Computed values

amorphous InGaZnO4 (cooled at 3 K/ps), Ga atom (bonded to 4 O; 3.32 Å from the defect) at interstitial H (charge +1; as a hydroxyl; nearest metals Zn at 2.3 Å, In at 2.7 Å, In at 2.7 Å, In at 2.8 Å and Zn at 3.0 Å) by DFT-r2SCAN (remark: such values missed their lab check; a learned potential made the glass) -> quadrupole coupling C_Q of ⁷¹Ga 21.5 MHz, field-gradient asymmetry η 0.39